Q: What does r2SCAN+rVV10 with independent particles and G0W0's gap, where absorption reaches 1 per μm give for TiP2O6 (R-3) (gap: G0W0, wavelength: 589, thickness: 500) (remark: by direct transitions alone, 0.08 eV above the indirect gap)?
A: The photon energy at α = 1 × 10⁴ cm⁻¹ is 4.78 eV.

Q: What does r2SCAN+rVV10 with independent particles and HSE06's gap, where absorption reaches 1 per μm give for Tl2AgVS4 (Fddd) (gap: HSE06, wavelength: 589, thickness: 500) (remark: by direct transitions alone, 0.26 eV above the indirect gap)?
A: The photon energy at α = 1 × 10⁴ cm⁻¹ is 2.29 eV.

Task: estimate the r2SCAN+rVV10 with independent particles and HSE06's gap, where absorption reaches 1 per μm result for TaI3Br (Cm) (gap: HSE06, wavelength: 589, thickness: 500) (remark: by direct transitions alone, 0.23 eV above the indirect gap).
Answer: photon energy at α = 1 × 10⁴ cm⁻¹ 1.69 eV

Task: estimate the r2SCAN with independent particles and HSE06's gap, where absorption reaches 1 per μm result for Li2(IO3)2(O2) (P1) (gap: HSE06, wavelength: 589, thickness: 500) (remark: by direct transitions alone, 0.05 eV above the indirect gap).
Answer: photon energy at α = 1 × 10⁴ cm⁻¹ 3.93 eV

Task: estimate the r2SCAN+U with independent particles and HSE06's gap, where absorption reaches 1 per μm result for ZrVF6 (Fm-3m) (gap: HSE06, wavelength: 589, thickness: 500) (remark: by direct transitions alone, 0.17 eV above the indirect gap).
Answer: photon energy at α = 1 × 10⁴ cm⁻¹ 3.50 eV

Task: estimate the r2SCAN+U with independent particles and HSE06's gap, where absorption reaches 1 per μm result for MnTi(BO3)2 (R-3) (gap: HSE06, wavelength: 589, thickness: 500).
Answer: photon energy at α = 1 × 10⁴ cm⁻¹ 3.40 eV

Q: What does r2SCAN with independent particles and HSE06's gap, where absorption reaches 1 per μm give for PbHfO3 (lead hafnate) (R3c) (gap: HSE06, wavelength: 589, thickness: 500)?
A: The photon energy at α = 1 × 10⁴ cm⁻¹ is 4.08 eV.

Task: estimate the r2SCAN with independent particles and HSE06's gap, where absorption reaches 1 per μm result for Ca2Si (dicalcium silicide) (Fm-3m) (gap: HSE06, wavelength: 589, thickness: 500) (remark: by direct transitions alone, 0.04 eV above the indirect gap).
Answer: photon energy at α = 1 × 10⁴ cm⁻¹ 1.06 eV

Q: What does r2SCAN with independent particles and G0W0's gap, where absorption reaches 1 per μm give for BaSi6ON8 (Pnnm) (gap: G0W0, wavelength: 589, thickness: 500) (remark: by direct transitions alone, 0.63 eV above the indirect gap)?
A: The photon energy at α = 1 × 10⁴ cm⁻¹ is 6.30 eV.

Q: What does r2SCAN with independent particles and G0W0's gap, where absorption reaches 1 per μm give for ordered inverse spinel magnesium orthostannate (P4122) (gap: G0W0, wavelength: 589, thickness: 500) (remark: by direct transitions alone, 0.15 eV above the indirect gap)?
A: The photon energy at α = 1 × 10⁴ cm⁻¹ is 5.94 eV.

Task: estimate the r2SCAN with independent particles and HSE06's gap, where absorption reaches 1 per μm result for Li2ThN2 (P-3m1) (gap: HSE06, wavelength: 589, thickness: 500) (remark: by direct transitions alone, 0.31 eV above the indirect gap).
Answer: photon energy at α = 1 × 10⁴ cm⁻¹ 3.58 eV

Q: What does r2SCAN with independent particles and G0W0's gap, where absorption reaches 1 per μm give for Rb2Li2SnO4 (P-1) (gap: G0W0, wavelength: 589, thickness: 500)?
A: The photon energy at α = 1 × 10⁴ cm⁻¹ is 5.41 eV.